zincblende BePo by r²SCAN → rms atomic displacement of beryllium per Cartesian direction at 0 K 0.072 Å, rms atomic displacement of polonium per Cartesian direction at 0 K 0.034 Å
NiMnP<sub>2</sub>O<sub>7</sub> (C2, No. 5) by r²SCAN+U → rms atomic displacement of nickel per Cartesian direction at 0 K 0.041 Å, rms atomic displacement of manganese per Cartesian direction at 0 K 0.048 Å, rms atomic displacement of phosphorus per Cartesian direction at 0 K 0.039 Å, rms atomic displacement of oxygen per Cartesian direction at 0 K 0.058 Å